Simulation summary

Compound; Symmetry; System; Method; Result
monoclinic FeTaSe3; P2_1/m; -; r2SCAN+rVV10; "mass density 7.15 g/cm^3; energy relative to competing phases 14 meV atom⁻¹; cohesive energy (E_coh) 4.98 eV/atom; density of states at the Fermi energy 0.13 per eV per atom"
rhombohedral SbAsTe3; R3c; -; r2SCAN+rVV10; E_exf 16.9 meV/Å²
tetragonal V2FePt3; P4/nmm; -; r²SCAN; theoretical electronic band gap 0.00 eV
monoclinic NaLi2MgAlS4; Cc; -; r2SCANh; cell volume per atom 19.4 Å^3/atom
LiMnO2; P1; -; r²SCAN; net magnetization 0.20 μB per atom
rhombohedral TlAu3S2; R-3m; -; r2SCAN+rVV10; enthalpy of formation -0.17 eV/atom
GaSi8P; R3m; -; r²SCAN; enthalpy of formation -0.09 eV/atom
triclinic Cr3O2(BO3)2; P-1; -; GGA-PBE; theoretical smallest valence-to-conduction band separation at the same k-point 0.27 eV
cubic ScNi2Si; Fm-3m; -; r²SCAN; net magnetization 0.00 μB per atom
tetragonal InAlSiS4; I-4; -; HSE; theoretical smallest valence-to-conduction band separation at the same k-point 3.27 eV
orthorhombic K4CrAgAs2; Pmma; -; r²SCAN; "mass density 3.22 g/cm^3; energy relative to competing phases 48 meV atom⁻¹; cohesive energy (E_coh) 2.33 eV/atom"
hexagonal Hf3Os3BeSi2; P-62m; compare: mixture; GGA-PBE; "volume per atom (PBE) 15.10 Å^3/atom; formation energy (DFT-PBE) -0.786 eV/atom"